monoclinic FeNi15O32Si8 (C2/m) | r2SCAN+U | computed band gap: 2.59 eV